Computed values

- amorphous indium gallium zinc oxide with an atomic ratio of In:Ga:Zn = 3:1:2, Zn atom (bonded to 4 O; 3.04 Å from the defect) at interstitial H (charge -1; as a hydroxyl; nearest metals Zn at 2.4 Å, Zn at 2.4 Å, Zn at 2.5 Å, In at 2.8 Å and In at 2.9 Å): LAK on r2SCAN geometries (remark: such values missed their lab check; a learned potential made the glass; metals trap two of the electrons, and in HSE06 such forms are almost never as stable as charge +1; the sign means little, as η is near 1) quadrupole coupling C_Q of ⁶⁷Zn -15.4 MHz
- initially clean α-Al2O3(0001) surface with 0.7 O atoms per nm² each replaced by 2 F, reaction O(surface) + F2(g) → 2 F(surface) + 1/2 O2(g), 1.37 nm² cell: rev-vdW-DF2//r2SCAN+rVV10 (remark: not checked against measurements) mean reaction energy (from zero up to this coverage) -5.47 eV